When the reaction O-H* + SiMe2(C2H4CF3)(NMe2) → O-SiMe2(C2H4CF3)* + HNMe2 (SiMe2(C2H4CF3)(NMe2) = (dimethylamino)dimethyl(3,3,3-trifluoropropyl)silane) on methylated a-SiO2 (SiOCH model) with 2.8 Si-CH3 and 1.4 OH per nm² (1.45 nm² supercell) is calculated with optB88-vdW//r2SCAN+rVV10 (remark: r2SCAN+rVV10 missed its lab check on barriers; one patch of a glass that a learned potential made; the slab may have a lower form), the activation barrier (from the adsorbed state) is 0.44 eV and the transition-state energy (relative to the separated reactants) is -0.72 eV. When the reaction Si-H* + SiMe3Cl → Si-Cl* + SiHMe3 (ligand's swap with surface hydrogen) on 2×1-reconstructed Si(100) with each dimer atom terminated by one H (1.18 nm² surface cell) is calculated with ωB97M-V//r2SCAN+rVV10 with a CCSD(T) cluster correction (remark: not checked against measurements), the adsorption energy before reaction (negative if bound) is -0.38 eV, the reaction energy (from the separated reactants to the separated products) is 0.22 eV, the reaction energy (from the separated reactants to the adsorbed products, before desorption) is -0.13 eV and the desorption energy of the gaseous product is 0.35 eV. We ran HSE06 hybrid DFT on Sb adsorbed on free-standing single-layer 2H-MoTe2 (remark: a charge is only barely stable) and found that its most stable charge with Fermi level in mid gap is 0.00 e, its highest stable charge is 1 e and its lowest stable charge is -1 e. When a Ge(As) center in aluminum arsenide (chemical potentials referenced to the elemental phases) is calculated with rev-vdW-DF2 with HSE06 band edges (remark: not checked against measurements), the formation energy with Fermi level in mid gap is 1.62 eV and the most stable charge with Fermi level in mid gap is -1 e. When the reaction CF3COF⁺(g) → CF3CO⁺(g) + F(g) (parent molecule: trifluoroacetyl fluoride) is calculated with ωB97M-V//ωB97X-D3(BJ) (remark: not checked against measurements), the dissociation energy at 0 K is 1.45 eV. We ran DD-RSH-CAM on a F(P) center in zinc-blende boron phosphide in F-43m and found that its transition level above valence band (+1/0) is 0.76 eV, its transition level below conduction band (+1/0) is 1.20 eV, its transition level above valence band (0/-1) is 1.83 eV and its transition level below conduction band (0/-1) is 0.12 eV. When the (110) APB with an in-plane rigid-body translation in cadmium sulphide in F-43m (laterally displaced from the ideal structure) is calculated with PBEsol on r2SCAN geometries (remark: not checked against measurements), the fault energy is 348 mJ/m². We ran LAK + Landauer transport on Si at a (20-21)[1-210] STGB in hcp Ru (Ru-site substitution, solute areal density 4.18 nm⁻²) (remark: the same calculation in r2SCAN missed its lab check on pure metals' clean boundaries; may not be converged) and found that its specific resistance added to the clean boundary's is 0.23 fΩ m², its specific resistance is 0.696 fΩ m², its mean electron reflection probability is 51.1 % and its Landauer conductance per area is 0.7350 ×10¹⁵ S/m². When Er substituting for C in 3C-SiC in No. 216 is calculated with r2SCAN meta-GGA (remark: this charge state isn't settled), the distance from the Er atom to its nearest neighbour, C (charge +1) is 2.43 Å and the displacement of the Er atom from the lattice site (charge +1) is 0.93 Å. When an unsupported (101) nanosheet comprising 7 cationic layers of orthorhombic Pbcn-Hf0.5Zr0.5O2 (indexing cell: 4.9 × 5.7 × 5.2 Å, cation order: alternating Hf/Zr planes, adsorbates: none) is calculated with one-shot HSE06 on r2SCAN+rVV10 orbitals and geometries (remark: not checked against measurements), the surface energy (mean of both faces) is 1.6 J/m2, the energy relative to the bulk monoclinic (P21/c) phase is 647.8 meV per cation and the energy of the crystal that it was cut from relative to the bulk monoclinic (P21/c) phase is 82.2 meV per cation. When a nearest-neighbor B(Ge)–V(Ge) pair in germanium (at the measured lattice, charge 0, spin 1/2, about Cs symmetry, nucleus: Ge with 4 Ge at 2.45 to 2.46 Å, 4.09 Å from the atom with the most spin) is calculated with DD-PBE0 on HSE06 geometries (remark: sensitive to the k-mesh; rough, as it's sensitive to the k-mesh; the isotropic part lacks core polarization), the isotropic ⁷³Ge hyperfine coupling a is -13.6 MHz and the axial ⁷³Ge hyperfine coupling b (A∥ = a + 2b) is -1.92 MHz. When the Si(NHSiH3)2F-NHSiH3 + H2O reaction in aqueous solution (H2PO4⁻-assisted Si–N cleavage, silicon nitride cluster model) (3 additional explicit H₂O, etchant at 1 mol L⁻¹, associative reaction path) is calculated with LC-ωPBE-D3(BJ)/SMD//B3LYP-D4 (remark: this method missed its lab check; the change with temperature is unreliable; ωB97M-V's Si-N barriers are far below those from measured etch rates), the log10 of the Eyring rate per bond in s⁻¹ (80 °C, 1 mol/L of etchant) is 5.0 and the log10 of the Eyring rate per bond in s⁻¹ (160 °C, 1 mol/L of etchant) is 4.5.